- Pb3NBi in No. 194: LDA (remark: doubtful: it includes the strain energy of another functional's geometry) formation energy per atom 0.20 eV per atom
- TaIr5 in Cmmm: PBEsol average DOS within approximately ±0.4 eV of the Fermi level 0.657 states/eV per atom
- YbPtSb in F-43m: HSE06 theoretical band gap 0.00 eV
- Ag5Sn in No. 65: PBEsol (remark: doubtful: two programs disagree under PBEsol) Im(ñ) at 589 nm 3.816, refractive index at 193 nm 1.105
- chalcopyrite CuBS2: LDA mean atomic volume 13.4 Å³ per atom
- B4 magnesium monoxide: HSE06 crystallographic density Dx 2.838 g/cc, average distance from each atom to its closest neighbor 1.971 Å, lattice parameter along the a axis 3.285 Å, c 5.047 Å, average distance d_avg from Mg to the 4 nearest atoms 1.975 Å; vs experiment: MgO (periclase, Fm-3m): density = 3.58 g/cm³ (298 K)
- FeCoRuGe in No. 166, 2 + 2 superlattice: r2SCAN formation energy per atom -0.20 eV per atom
- Nb2C in P-3m1: PBEsol+D3(BJ)-ATM mean atomic volume 13.5 Å³ per atom
- ScAlTe2 in No. 164, 4 + 4 superlattice: r2SCAN+D3(BJ)-ATM average DOS within approximately ±0.4 eV of the Fermi level 0.481 states/eV per atom
- Fe6ScAlN in No. 123, 2 + 2 superlattice: r2SCAN net spin moment 1.38 μB per atom
- AgPtCu2 in No. 10, 1 + 1 superlattice: EAM (force field) mean atomic volume 13.6 Å³ per atom
- Co10CuPd in No. 187, 1 + 1 superlattice: SevenNet-l3i5 (machine-learned potential) C44 60.75 GPa, Poisson's ratio (Hill) 0.330, isotropic aggregate VP 5.498 km/s, polycrystalline transverse sound velocity 2.768 km/s, Debye temperature from elastic constants 409.8 K
- NiPtO4 in No. 164, 1 + 1 superlattice: rVV10 electron effective mass 1.05 m_0
- Ca2Ga4SnGe in No. 65: HSE06 (remark: doubtful: it includes the strain energy of another functional's geometry) formation energy per atom -0.26 eV per atom
- HfZrGe4 in C2/m, 2 + 2 superlattice: r2SCAN formation energy per atom -0.56 eV per atom
- Cd2In2BiSbSe2 in No. 6, 1 + 1 superlattice: PBEsol mean atomic volume 32.0 Å³ per atom
- In2Ga2PN2Sb in C2, 1 + 1 superlattice: MACE-MPA-0 (machine-learned potential) Debye temperature from elastic constants 265.6 K
- NaLaNiCuAs2 in No. 187, 2 + 2 superlattice: r2SCAN average DOS within approximately ±0.4 eV of the Fermi level 0.500 states/eV per atom, GH 35.44 GPa, Young's modulus E in the Hill approximation 87.70 GPa, C11 154.9 GPa, C12 64.28 GPa, C13 23.94 GPa
- MnMoCo2Ni4 in P4/mmm, 2 + 2 superlattice: PBEsol+DMFT theoretical band gap 0.00 eV
- YHoGa4 in No. 216, 1 + 1 superlattice: r2SCAN+SOC net spin moment 0.68 μB per atom
- HfNbCS in No. 187: r2SCAN lattice parameter along the a axis 3.352 Å, c 11.70 Å, crystallographic density Dx 9.202 g/cc, average distance from each atom to its closest neighbor 2.343 Å, average distance d_avg from S to the 6 nearest atoms 2.633 Å
- V4C2SnGe in No. 187, 1 + 1 superlattice: r2SCAN average DOS within approximately ±0.4 eV of the Fermi level 0.689 states/eV per atom
- VSi2 in I4/mmm: PBEsol+DMFT theoretical band gap 0.00 eV; vs experiment: VSi2 (P6222): band gap = 0 eV (a metal, no gap)
- V4AlInC2 in P-6m2, 1 + 1 superlattice: BEEF-vdW average DOS within approximately ±0.4 eV of the Fermi level 0.656 states/eV per atom